Computed values

At the transition-state theory on HSE06-D3(BJ)//r2SCAN+rVV10 level, the reaction GeH4 → GeH3* + H* (with the H going to the surface's N, opening one of the surface's Si-N bonds) on a-Si3N4 slab terminated by NH2 (4.3 nm⁻²) and NH (4.3 nm⁻²) (1.16 nm² periodic slab, gas held at 10 Pa) (remark: r2SCAN+rVV10 missed its lab check on sticking probabilities; its edge-sharing tetrahedra may be unusually reactive; one patch of a glass that a learned potential made; the slab has a lower form) shows an Arrhenius activation energy of the surface reaction starting from the adsorbed state at 250 °C of 1.06 eV, a log10 of the first-order rate constant for reaction of the adsorbed species, in s⁻¹, at 250 °C of 1.9, a lg(k_rev/s⁻¹), T = 250 °C of 6.3 and a log10 of the forward turnover frequency in s⁻¹ at 250 °C, neglecting the reverse reaction of -4.9. According to transition-state theory on HSE06-D3(BJ)//r2SCAN+rVV10, the reaction Mo(CO)6 → Mo(CO)5* + CO on a-SiO2 surface terminated by 4.1 Si-CH3 nm⁻² (1.45 nm² periodic slab, gas held at 10 Pa) (remark: r2SCAN+rVV10 missed its lab check on sticking probabilities; may include the release of crowding strain; one patch of a glass that a learned potential made; the slab may have a lower form) has an Arrhenius activation energy of the surface reaction starting from the adsorbed state at 250 °C of 1.32 eV, a log10 of the first-order rate constant for reaction of the adsorbed species, in s⁻¹, at 250 °C of 1.0, a lg(k_rev/s⁻¹), T = 250 °C of 9.1 and a log10 of the reaction probability per impingement at T = 250 °C of -10.4. At the transition-state theory on rev-vdW-DF2//r2SCAN+rVV10 level, the reaction O-H* + MoO2Cl2 → O-MoO2Cl* + HCl at a full inhibitor layer of trimethoxy(propyl)silane (bound by Si(nPr)(OMe)3 + H* → SiC5H13O2* + CH4O; 2.5 per nm²), less one molecule per cell, on amorphous HfO2 surface with an OH density of 6.7 nm⁻² (1.19 nm² periodic slab, gas held at 10 Pa) (remark: not checked against measurements; an unconfirmed saddle; one patch of a glass that a learned potential made; with estimated vibrations) shows an Arrhenius activation energy of the surface reaction starting from the adsorbed state at 400 °C of 0.72 eV, a log10 of the first-order rate constant for reaction of the adsorbed species, in s⁻¹, at 400 °C of 7.8, a lg(k_rev/s⁻¹), T = 400 °C of 11.2 and a log10 of the reaction probability per impingement at T = 400 °C of -0.2. According to transition-state theory on rev-vdW-DF2//r2SCAN+rVV10, the reaction Mo(cht)(CO)3 → C10H7MoO3* + H* (by C-H scission; Mo(cht)(CO)3 = tricarbonyl(cycloheptatriene)molybdenum) on bare W(110) (1.13 nm² cell, gas at 10 Pa) (remark: this method missed its lab check on sticking probabilities; the adsorbed molecule has a nearly broken bond) has an Arrhenius activation energy of the surface reaction starting from the adsorbed state at 250 °C of 0.37 eV and a log10 of the first-order rate constant for reaction of the adsorbed species, in s⁻¹, at 250 °C of 9.3. According to transition-state theory on rev-vdW-DF2//r2SCAN+rVV10, the reaction [C4H10O3P]* + Ru(tmm)(CO)3 → [C4H10O3P]Ru(tmm)(CO)2* + CO (Ru(tmm)(CO)3 = tricarbonyl(trimethylenemethane)ruthenium) at a full inhibitor layer of butylphosphonic acid (bound by BuPO3H2 → PC4H10O3* + ½ H2; 5.9 per nm²), less one molecule per cell, on clean Mo(110) surface (1.54 nm² periodic slab, gas held at 10 Pa) (remark: not checked against measurements; from a constrained structure, not a true saddle; the reference layer relaxed to a lower form; with estimated vibrations) has an Arrhenius activation energy of the surface reaction starting from the adsorbed state at 250 °C of 5.20 eV, a log10 of the first-order rate constant for reaction of the adsorbed species, in s⁻¹, at 250 °C of -39.3 and a log10 of the reaction probability per impingement at T = 250 °C of -54.7. According to transition-state theory on rev-vdW-DF2//r2SCAN+rVV10, the reaction [C2H6N]* + Ru(tmm)(CO)3 → [C2H6N]Ru(tmm)(CO)2* + CO (Ru(tmm)(CO)3 = tricarbonyl(trimethylenemethane)ruthenium) at a full inhibitor layer of bis(dimethylamino)dimethylsilane (bound by SiMe2(NMe2)2 → SiC4H12N* + C2H6N*; 1.1 per nm²) on bare TiN(100) (1.78 nm² cell, gas at 10 Pa) (remark: not checked against measurements; its electronic state is in doubt; with estimated vibrations) has an Arrhenius activation energy of the surface reaction starting from the adsorbed state at 250 °C of 1.69 eV, a log10 of the first-order rate constant for reaction of the adsorbed species, in s⁻¹, at 250 °C of -3.2 and a log10 of the reaction probability per impingement at T = 250 °C of -20.4. At the transition-state theory on HSE06-D3(BJ)//r2SCAN+rVV10 level, the reaction C2H5O* + H2 → C2H6O + H* at a full inhibitor layer of iodoethane (bound by EtI + H* → C2H5* + HI; 4.5 per nm²) on amorphous Al2O3 surface with an OH density of 7.2 nm⁻² (1.11 nm² periodic slab, gas held at 10 Pa) (remark: r2SCAN+rVV10 missed its lab check on layers' densities and losses; a lower path may exist; one patch of a glass that a learned potential made; the slab has a lower form) shows an Arrhenius activation energy of the surface reaction starting from the adsorbed state at 250 °C of 1.65 eV, a log10 of the first-order rate constant for reaction of the adsorbed species, in s⁻¹, at 250 °C of -5.9, a lg(k_rev/s⁻¹), T = 250 °C of 12.5 and a log10 of the reaction probability per impingement at T = 250 °C of -18.7. According to transition-state theory on optB88-vdW//r2SCAN+rVV10, the reaction SiMe2(nOct)(NMe2) → C12H28NSi* + H* (by C-H scission; SiMe2(nOct)(NMe2) = (dimethylamino)dimethyl(octyl)silane) on clean Ru(0001) surface (1.57 nm² periodic slab, gas held at 10 Pa) (remark: r2SCAN+rVV10 missed its lab check on sticking probabilities; crowded by its periodic images) has an Arrhenius activation energy of the surface reaction starting from the adsorbed state at 250 °C of 0.34 eV, a log10 of the first-order rate constant for reaction of the adsorbed species, in s⁻¹, at 250 °C of 8.9, a lg(k_rev/s⁻¹), T = 250 °C of 5.8 and a log10 of the reaction probability per impingement at T = 250 °C of 0.0.